Computed values

According to r²SCAN+rVV10, a neutral Ni vacancy (VNi) (site 5 of 6) in Pt2Ni6Ge3Si5 [Pm] (32-atom cell) has a density of states within about 0.4 eV of the Fermi energy of 0.297 states/eV per atom.

At the GGA-PBEsol level, Ti3FeAl3Si2 [P31m] shows a density of states within about 0.4 eV of the Fermi energy of 0.755 states/eV per atom.

At the MGGAC level, Ta substituting for Hf (next to 2 Se and 4 Te) in Hf4SSe4Te3 [P1] (1 in 8) shows a density of states within about 0.4 eV of the Fermi energy of 0.267 states/eV per atom.

At the WC level, Sr2TaNbO6 [Fm-3m] shows a density of states within about 0.4 eV of the Fermi energy of 0.255 states/eV per atom.

At the GGA-PBEsol level, a neutral Ti vacancy (VTi) (site 3 of 3) in Ti5Fe4Ga [P4/mmm] (40-atom cell) shows a density of states within about 0.4 eV of the Fermi energy of 0.539 states/eV per atom.

According to r²SCAN, substitutional Pt on the Ru site (PtRu) in RuAl5 [I4/mcm] (1 in 8) has a density of states within about 0.4 eV of the Fermi energy of 0.385 states/eV per atom.

At the optB86b-vdW level, substitutional Ta on the Nb site (Ta_Nb) (site 3 of 5) in Nb14VSn [P4/mmm] (1 in 28) shows a density of states within about 0.4 eV of the Fermi energy of 1.179 states/eV per atom.

At the optPBE-vdW level, substitutional B on the C site (BC) (site 2 of 2) in Hf5Ga2C3 [C2/m] (1 in 9) shows a density of states within about 0.4 eV of the Fermi energy of 0.296 states/eV per atom.

According to HSE, Ag substituting for In (14-fold site) in SrCaLa2In4 [R-3m] (1 in 16) has a density of states within about 0.4 eV of the Fermi energy of 0.549 states/eV per atom.

At the r²SCAN level, neutral Zr on the Mo site (ZrMo) (site 1 of 3) in Zr2TiMo3N6 [P312] (36-atom cell) shows a density of states within about 0.4 eV of the Fermi energy of 0.318 states/eV per atom.

According to r²SCAN, substitutional Zr on the Ta site (ZrTa) (8-fold site) in Ta2NbW4 [Cm] (1 in 8) has a density of states within about 0.4 eV of the Fermi energy of 0.687 states/eV per atom.

According to r²SCAN, N substituting for C in SrMo2Si2C [P4/mmm] (1 in 4) has a density of states within about 0.4 eV of the Fermi energy of 0.456 states/eV per atom.

According to GGA-PBEsol, FeCo4Ir7 [P2/m] has a density of states within about 0.4 eV of the Fermi energy of 1.270 states/eV per atom, a spin polarization near the Fermi level of -0.86 %, a Voigt–Reuss–Hill shear modulus of 180.2 GPa, a modulus of elasticity (Hill average) of 450.2 GPa, a highest Γ-point phonon frequency of the simulation cell of 258.1 cm⁻¹ and a maximum atom-resolved spin moment of 2.314 Bohr magnetons.

At the r²SCAN+SOC level, 4Hc-TaSe2 shows a density of states within about 0.4 eV of the Fermi energy of 0.610 states/eV per atom.

At the r²SCAN level, substitutional Ga on the Al site (GaAl) in CrMn2Al [P4/mmm] (25% Ga) (remark: doubtful) shows a density of states within about 0.4 eV of the Fermi energy of 0.636 states/eV per atom, a spin polarization near the Fermi level of -35.68 %, a cell spin magnetic moment of 16.54 Bohr magnetons and a maximum atom-resolved spin moment of 3.727 Bohr magnetons.

According to mBEEF, a neutral In vacancy (VIn) (site 1 of 3) in In3GaP2Sb2 [Pm] (32-atom cell) has a density of states within about 0.4 eV of the Fermi energy of 0.155 states/eV per atom.

At the GGA-PBEsol level, Si substituting for C in HfTaCN [P3m1] (1 in 9) shows a density of states within about 0.4 eV of the Fermi energy of 0.232 states/eV per atom.

According to GGA-PBEsol, Ti12NiAl3 [P4/mmm] has a density of states within about 0.4 eV of the Fermi energy of 1.225 states/eV per atom.

At the HSE level, a neutral Zn vacancy (5-fold site) in Sr2Pd4Zn3In [P-4m2] (30-atom cell) shows a density of states within about 0.4 eV of the Fermi energy of 0.320 states/eV per atom.

At the r²SCAN level, substitutional Si on the Sb site (SiSb) (next to 3 Ag) in Ba2AgAuSb2 [P-6m2] (1 in 8) shows a density of states within about 0.4 eV of the Fermi energy of 0.222 states/eV per atom.

According to BEEF-vdW, Sc4ZnN3 [P63/mmc] has a density of states within about 0.4 eV of the Fermi energy of 0.408 states/eV per atom.

According to HSE, neutral Zr on the vanadium site (Zr_V) in Zr2VAl3 [R-3m] (24-atom cell) has a density of states within about 0.4 eV of the Fermi energy of 0.615 states/eV per atom.

At the HSE03 level, a neutral Au vacancy in SrAuSi [P3m1] (54-atom cell) shows a density of states within about 0.4 eV of the Fermi energy of 0.488 states/eV per atom.

According to GGA-PBEsol, a neutral Al vacancy (VAl) (4-fold site) in Sr2Zn4InAl3 [P-4m2] (30-atom cell) has a density of states within about 0.4 eV of the Fermi energy of 0.432 states/eV per atom.

At the r²SCAN+D3(BJ) level, Bi substituting for Te in 1T-TiTe2 [P-3m1] (1 in 18) shows a density of states within about 0.4 eV of the Fermi energy of 0.464 states/eV per atom.

According to r²SCAN, MoPd12Sn3 [P4/mmm] has a density of states within about 0.4 eV of the Fermi energy of 0.418 states/eV per atom, a spin polarization near the Fermi level of 28.42 % and a maximum atom-resolved spin moment of 1.140 Bohr magnetons.

According to GGA-PBEsol, substitutional Sn on the Zn site (SnZn) (6-fold site) in Zr3Zn3N [Fd-3m] (1 in 12) has a density of states within about 0.4 eV of the Fermi energy of 0.622 states/eV per atom.

According to HISS, neutral Mg on the Cu site (MgCu) in Mg3PdCu [Cmcm] (30-atom cell) has a density of states within about 0.4 eV of the Fermi energy of 0.263 states/eV per atom.

At the MS-B86bl level, LiSr3IrO6 [R-3c] shows a density of states within about 0.4 eV of the Fermi energy of 0.349 states/eV per atom, a spin polarization near the Fermi level of -73.00 % and a maximum atom-resolved spin moment of 1.113 Bohr magnetons.

At the optB88-vdW level, Ti3InO [Cmcm] shows a density of states within about 0.4 eV of the Fermi energy of 0.672 states/eV per atom.

According to AM05, substitutional Au on the Co site (AuCo) in FeCoNiGa [I-4m2] (1 in 8) has a density of states within about 0.4 eV of the Fermi energy of 0.794 states/eV per atom, a spin polarization near the Fermi level of -48.44 %, a cell spin magnetic moment of 30.39 Bohr magnetons and a maximum atom-resolved spin moment of 2.684 Bohr magnetons.

At the GGA-PBEsol level, a neutral Zr vacancy in ZrCuGa [F-43m] (48-atom cell) shows a density of states within about 0.4 eV of the Fermi energy of 0.491 states/eV per atom.